Calculated properties

## LiF(100), ligand transfer F* + CH3COCl → Cl* + CH3COF, which hands Cl to a top Li atom (originally bonded to 5 F), 1.18 nm² cell
r2SCAN+rVV10 results
remark: the saddle may be that of another motion
Bader charge of the reacting Li atom in the activated complex: 0.91 e
Bader charge of the reacting F atom in the activated complex: -0.69 e
Bader charge of the reacting C atom in the activated complex: 1.56 e
Bader charge of the reacting Cl atom in the activated complex: -0.77 e